Computed values

When monoclinic NiAl₂ in P2₁/m is calculated with GGA-PBE, the minimum distance from Ni to its nearest neighbors is 2.488 Å and the largest Ni–ligand distance in the first coordination shell is 2.933 Å.
When Ni3In2Sb2 in C2/m is calculated with r²SCAN, the minimum distance from Ni to its nearest neighbors is 2.486 Å and the largest Ni–ligand distance in the first coordination shell is 2.934 Å.
We ran GGA-PBEsol on monoclinic Ni₃In₂Bi₂ in C2/m and found that its minimum distance from Ni to its nearest neighbors is 2.586 Å and its largest Ni–ligand distance in the first coordination shell is 2.826 Å.
We ran GGA-PBEsol on monoclinic ordered NiP₀.₅As₀.₅ in C2/m and found that its minimum distance from Ni to its nearest neighbors is 2.245 Å and its largest Ni–ligand distance in the first coordination shell is 2.609 Å.
When monoclinic Ni₃Cu₃Sn₂ in Pm is calculated with GGA-PBE, the minimum distance from Ni to its nearest neighbors is 2.573 Å and the largest Ni–ligand distance in the first coordination shell is 2.874 Å.
When monoclinic Ni₃GeSi₂ in Pm is calculated with r²SCAN, the minimum distance from Ni to its nearest neighbors is 2.297 Å and the largest Ni–ligand distance in the first coordination shell is 2.745 Å.
When monoclinic Mg₄Ni₃ in C2/m is calculated with GGA-PBEsol, the minimum distance from Ni to its nearest neighbors is 2.313 Å and the largest Ni–ligand distance in the first coordination shell is 2.710 Å.
When AgCu3Ni2Sn2 in Pm is calculated with GGA-PBEsol, the minimum distance from Ni to its nearest neighbors is 2.601 Å and the largest Ni–ligand distance in the first coordination shell is 2.924 Å.
When monoclinic Ni₃Cu₅ in P2/m is calculated with GGA-PBE, the minimum distance from Ni to its nearest neighbors is 2.515 Å and the largest Ni–ligand distance in the first coordination shell is 2.555 Å.
We ran GGA-PBE on monoclinic Fe₂PtNi in P2/m and found that its minimum distance from Ni to its nearest neighbors is 2.602 Å and its largest Ni–ligand distance in the first coordination shell is 2.663 Å.
When monoclinic PtRuNi₂Si₄ in Pm is calculated with GGA-PBE, the minimum distance from Ni to its nearest neighbors is 2.307 Å and the largest Ni–ligand distance in the first coordination shell is 2.868 Å.
We ran GGA-PBEsol on monoclinic PdNi₃Si₄ in Pm and found that its minimum distance from Ni to its nearest neighbors is 2.236 Å and its largest Ni–ligand distance in the first coordination shell is 2.741 Å.